compound & symmetry & case & theory & remark & formation enthalpy [eV] \\
\hline
SnScSbTe₄ & - & neutral Te-site vacancy (next to 3 Sb) in a sheet, 28-atom supercell, referenced to the pure elements & DFT (LDA) & - & 1.52 \\
titanium monoboride & Pnma & neutral B-site vacancy, 32-site supercell, μ_Ti at the Ti-rich limit & DFT (PBE) & - & 1.64 \\
BNbO4 & I41/amd & neutral B vacancy, 36-atom cell, from the pure elements & DFT (PBEsol) & - & 11.16 \\
LiBiO₂ & Pmm2 & neutral F interstitial defect, biaxially strained by +4.5% in the (100) plane (ordered-cell indices), supercell of 32 atoms, chemical potentials of the pure elements & DFT (LDA) & doubtful: it includes the strain energy of another functional's geometry & -3.07 \\
SnPbSSe & - & neutral antisite Sn on the Pb sublattice in a sheet, 36-atom supercell, referenced to the pure elements & PET-MAD-S 1.6 (machine-learned potential) & - & 0.38 \\
ordered Hf₀.₅Zr₀.₅O₂ & P4̄m2 & neutral Zr-site vacancy, 24-atom supercell, referenced to the pure elements & DFT (PBE) & - & 15.93 \\
ordered Si₀.₁₂₅Ge₀.₈₇₅ & P3m1 & neutral antisite Si on the Ge sublattice (site 3 of 7), 72-site supercell, μ_Si at the Si-rich limit & DFT (r2SCAN) & doubtful: it includes the strain energy of another functional's geometry & 0.02 \\
B20 cobalt monosilicide & P2₁3 & neutral Co-site vacancy, 32-site supercell, μ_Si at the Si-rich limit & DFT (PBE) & doubtful: it includes the strain energy of another functional's geometry & 0.12 \\
moissanite-6H (carborundum) & - & neutral C-site vacancy (site 1 of 3), 48-site supercell, μ_C at the C-rich limit & revPBE & doubtful: it includes the strain energy of another functional's geometry & 4.08 \\
Sn3GeO8 & Cmmm & neutral Ge-on-Sn antisite (site 1 of 2), 48-atom cell, from the pure elements & DFT (r2SCAN) & - & 0.62 \\
hcp Cu & P63/mmc & neutral N interstitial, under +2% of biaxial strain in the (0001) plane, 36-atom cell, from the pure elements & DFT (PBEsol) & - & 1.24 \\
Sn₂HfGeSi₂N₈ & Pm & neutral N-site vacancy (site 5 of 8), 28-atom supercell, referenced to the pure elements & MACE-MPA-0 (machine-learned potential) & - & 1.29 \\
Li₅Sn₂ & R3̄m & neutral Li-site vacancy (next to 5 Li and 3 Sn), 28-site supercell, μ_Sn at the Sn-rich limit & DFT (PBE) & doubtful & 0.34 \\
barium manganese arsenide & I4/mmm & neutral Mn-site vacancy, 25-atom supercell, referenced to the pure elements & DFT (PBEsol) & - & 1.16 \\
ScZnAlO₄ & R3m & neutral O-site vacancy (next to 1 Al and 3 Sc), biaxially strained by -3% in the (0001) plane (ordered-cell indices), supercell of 28 atoms, chemical potentials of the pure elements & WC & doubtful: it includes the strain energy of another functional's geometry & 7.10 \\
Ge₂Sb₂Se₅ & - & neutral antisite Sb on the Ge sublattice in a sheet, 36-atom supercell, referenced to the pure elements & PET-MAD-S 1.6 (machine-learned potential) & - & 0.13 \\